Interstitial Si in β-Si3N4 in P63/m (charge +3, spin 1/2, about Cs symmetry, nucleus: N with 4 Si at 1.81 to 1.90 Å, 4.07 Å from the atom with the most spin) was studied in HSE06 hybrid DFT, where its smallest-magnitude principal value of the ¹⁴N hyperfine tensor equals 0.83 MHz, its ¹⁴N principal hyperfine coupling constant (middle by magnitude) equals 0.88 MHz, its largest-magnitude principal value of the ¹⁴N hyperfine tensor equals 1.56 MHz and its core polarisation term of the ¹⁴N isotropic HFCC equals -0.16 MHz.